First-principles data

- Ba2YTi3O8 (P4/mmm), neutral oxygen vacancy (site 3 of 3), 28-atom cell, μ_i = μ_i(pure element): PBE defect formation enthalpy ΔH_f 5.30 eV
- MgTe (Fm-3m), (001) surface, 17.9 Å film: r2SCAN VBM depth below vacuum 5.16 eV
- H2P2ZrO6 (P-3m1), isolated sheet, 2L: rVV10 calculated electronic band gap 4.32 eV
- SbTe(10-10) (P-3m1), t_film = 8.7 Å: PW91 (remark: doubtful: it includes the strain energy of another functional's geometry) specific surface energy 0.45 J/m^2